With GW (G₀W₀@LDA), we obtain for rocksalt magnesium selenide a calculated smallest direct gap of 3.580 eV. When MgSe (zinc blende, F-43m) is measured, the band gap is 4.05 eV (300 K).
Calculations on rocksalt lithium fluoride (uniaxial [001] strain of +0.5%) with GGA-PBEsol yield a calculated smallest direct gap of 9.009 eV. Experiment gives unstrained LiF (rock-salt, Fm-3m) a band gap of 14.0 eV (approximate).
With PBE0@PBE, we obtain for β-strontium cyanamide [R$\bar{3}$m] a calculated smallest direct gap of 6.111 eV.
With PW91, we obtain for B1 barium sulphide (-0.5% (001) biaxial strain) a calculated smallest direct gap of 2.315 eV. Measurements on unstrained BaS (NaCl structure, Fm-3m) find a smallest direct gap of 3.94 eV (2 K, at X).